Simulation summary

* Li$_2$Cr$_3$TeO$_8$ [R$\bar{3}$m]: DFT-PBEsol net moment 0.57 μB/atom
* ZnBi2MnO6 [R3]: DFT-r2SCAN net moment 0.30 μB/atom
* LiCr$_3$Fe$_2$O$_8$ [R3m]: DFT-r2SCAN net moment 0.64 μB/atom; vs lab value: Li0.5FeCr1.5O4 (alloy, spinel): saturation moment per atom 0.0786 μB
* Co3Nb4O12F2 [R-3m]: DFT-r2SCAN net moment 0.14 μB/atom
* MgDy [Pm$\bar{3}$m]: DFT-PBEsol net moment 2.42 μB/atom
* CoNiB$_2$ [P4/mmm]: DFT-r2SCAN net moment 0.22 μB/atom
* Mn$_3$Ni$_4$AgO$_{12}$ [R$\bar{3}$]: PBE+U net moment 0.70 μB/atom
* Ti$_2$NbVO$_8$ [Pmmm]: DFT-PBEsol net moment 0.14 μB/atom
* CrCuInAl [P4mm]: DFT (LDA) (remark: not the ground state) net moment 0.57 μB/atom
* ordered CrI$_{0.5}$Br$_{2.5}$, freestanding sheet: r2SCAN+rVV10 net moment 0.75 μB/atom
* LiVTe3O12 [P2]: DFT-r2SCAN net moment 0.00 μB/atom
* Cs2MoNaF6 [Fm-3m], +1.2% biaxial strain in the (111) plane: HSE06@PBE net moment 0.30 μB/atom
* Na$_4$FeO$_3$ [Cc]: revTPSS net moment 0.50 μB/atom
* MnZn4S5 [P3m1], -1.6% biaxial strain in the (11-20) plane: DFT-PBE net moment 0.50 μB/atom
* NiCO3 [R-3c], +4.5% shear strain between [11-20] and [1-100]: DFT-PBEsol net moment 0.00 μB/atom
* manganese monotelluride [P6$_3$/mmc], (0001)-plane biaxial strain: -1.2%: DFT (LDA) net moment 0.74 μB/atom
* lanthanum vanadium trioxide [Pnma], ferromagnetic order: DFT-PBEsol net moment 0.40 μB/atom
* Fe2AsBr [P-6m2, #187], AFM, alternating (10-10) planes: DFT (LDA) net moment 0.00 μB/atom
* NiBi2SnO6 [Cm]: DFT-HSE06 (remark: not the ground state) net moment 0.20 μB/atom
* Sr$_4$Cr$_6$SO$_{16}$ [C2]: DFT-r2SCAN net moment 0.00 μB/atom
* Sr$_2$CuFeF$_9$ [P2$_1$]: PBE+U net moment 0.31 μB/atom
* VCr$_3$C$_4$ [Pmmm]: DFT-PBE net moment 0.39 μB/atom
* Ni$_3$Cu [Cmmm]: DFT-PBE net moment 0.38 μB/atom
* CuNiF3 [R-3c]: DFT-r2SCAN net moment 0.00 μB/atom